DFT results

DFT-PBEsol gives TiTa<sub>3</sub>O<sub>8</sub> (P2/m) a magnetic moment per atom of 0.05 μB/atom.
DFT-PBEsol predicts that a (001)-oriented film of manganese aluminum germanide (MnAlGe) (~12 Å thick, outermost Al replaced by Ga) has a nearest-neighbor distance averaged over all atoms of 2.568 Å, a thickness between the outermost atoms of 9.606 Å and a shortest interatomic distance between a substituted site and the remainder of the film of 2.610 Å.
WC gives a Sb dopant on a Mo site (site 2 of 2) in molybdenum mononitride (MoN) (P6<sub>3</sub>/mmc) (1/16 substitution) a density of states within about 0.4 eV of the Fermi energy of 0.411 states/eV per atom.
rSCAN predicts that a Cu dopant on a Zn site (site 3 of 4) in MgZn<sub>2</sub>O<sub>3</sub> (P3m1) (25% Cu substitution) (remark: doubtful) has a total spin moment m<sub>s</sub> of the cell of 0.989 μ_B and a largest single-site spin moment (m<sub>max</sub>) of 0.622 μ_B.
DFT-PBEsol predicts that Li<sub>2</sub>Ga<sub>2</sub>Te<sub>3</sub>Se (Fmm2) has a B<sub>0</sub> of 34 GPa.
DFT-r2SCAN predicts that ZrTiNbN<sub>3</sub>(010) (Imm2) (thickness t = 4.4 Å) has an E<sub>surf</sub> of 1.44 J/m^2.
DFT-PBEsol gives a two-dimensional crystal of Ge<sub>4</sub>H an EA of 4.06 eV.
DFT-r2SCAN gives a Co dopant on a Pd site in PdNiSi<sub>2</sub> (Pmn2<sub>1</sub>) (1/8 substitution) a cell length a of 3.364 Å, a length of lattice vector b of 5.354 Å, a unit-cell edge length c of 5.856 Å, a ⟨d⟩ from the doped site to its 10 NNs of 2.494 Å and a relative change in volume per atom of -1.728 %.
LAK gives TiMoSi<sub>4</sub> (P2/c) a density of states within about 0.4 eV of the Fermi energy of 0.356 states/eV per atom.
PBE+D3(BJ) predicts that a Cl dopant on a S site (site 3 of 6) in MoReS<sub>3</sub>Se (Pm) (16.7% Cl substitution) has a density of states within about 0.4 eV of the Fermi energy of 0.399 states/eV per atom.
PW91 predicts that Fe<sub>2</sub>Co<sub>3</sub>(001) (I4/mmm) (thickness t = 14.2 Å) has a work function Φ of 3.74 eV.
DFT-PBE predicts that the (001) surface of Mo2Fe (Fmmm) (12.9 Å film) has a nearest-neighbor distance averaged over all atoms of 2.591 Å, a separation of the film's two opposite outermost atomic planes of 10.56 Å and a smallest interatomic separation of 2.575 Å.